RPBE//r2SCAN+rVV10 gives the reaction O-SiH2(NEt2)* + NH2 → O-SiH2(NEtCHMe)* + NH3 (hydrogen abstraction by a radical; following O-H* + SiH2(NEt2)2 → O-SiH2(NEt2)* + HNEt2; the grafted Si is bonded to one O of the surface) on (101)-oriented alpha-cristobalite SiO2 with a silanol number of 4.9 OH/nm2 (all single silanols) (computational cell spanning 1.63 nm^2) (remark: not checked against measurements; depends by tenths of an eV on whether the radical is hydrogen-bonded; depends on whether the radical takes a hydrogen bond) a barrier height ΔE‡ referenced to the adsorbed reactant state of 0.20 eV.